With MS2, we obtain for TaAl [Pm-3m] a DOS near EF (about ±0.2 eV) of 0.916 states/eV per atom.
Calculations on Al3AuNi4 [P4/mmm, No. 123] with WC yield a DOS near EF (about ±0.2 eV) of 0.551 states/eV per atom.
With DFT-r2SCAN, we obtain for CN2Sn [R-3m, No. 166] (lattice fixed to that of ZnCN2) a DOS near EF (about ±0.2 eV) of 0.149 states/eV per atom.
Calculations on Re2SSeTe2 [R3m, No. 160] with DFT (LDA) yield a DOS near EF (about ±0.2 eV) of 0.839 states/eV per atom.